DFT results

GGA-PBE gives Pd2PbGe (space group Pmn21) a DOS near EF (about ±0.4 eV) of 0.312 states/eV per atom.
r²SCAN predicts that ordered Zn0.5Cd0.5InAlO4 (space group Imm2) has a calculated bandgap energy of 2.3 eV.
DFT-LDA gives C substituting for B (site 2 of 4) in WCrB8 (space group C2/m) (4.17% C) a DOS near EF (about ±0.4 eV) of 0.140 states/eV per atom.
r²SCAN gives the (0001) face of phenacite-type Ge3N4 (4.6 Å film) an E_vac − E_CBM of 5.7 eV.